Simulation summary

formula & symmetry & system & functional & remark & result \\
\hline
Mg$_{4}$PdAl & I422 & - & HSE06 hybrid DFT & - & calculated E$_{g}$ 0.00 eV \\
Y$_{3}$Au$_{2}$Zn & P4/mmm & - & r2SCAN meta-GGA & - & N(E) within ~0.4 eV of E$_{F}$ 0.612 states/eV per atom \\
V$_{6}$Mo$_{3}$ZnW$_{2}$ & Immm & - & MACE-MPA-0 (machine-learned potential) & without LO-TO splitting & highest phonon wavenumber at q = 0 (without LO–TO splitting) 256 1/cm \\
AcBr2I & Cmcm & - & HSE06 hybrid DFT & - & calculated smallest direct gap 4.029 eV \\
Sr$_{2}$Cu$_{2}$GeSi & P4mm & - & r2SCAN meta-GGA & - & (ρλ)_c 118.0 10⁻¹⁶ Ω m² \\
CaZnCuGe$_{2}$ & I-4m2 & - & MS-PBEl & - & N(E) within ~0.2 eV of E$_{F}$ 0.197 states/eV per atom \\
Ti$_{2}$WCu & P4/mmm & constrained to the Ti$_{2}$WAl lattice & r2SCAN-L & - & N(E) within ~0.2 eV of E$_{F}$ 1.032 states/eV per atom; average v$_{F}$ 3.126 10⁵ m/s \\
InMnSn & P4/nmm & - & r2SCAN meta-GGA & - & heat of formation -0.06 eV atom⁻¹ \\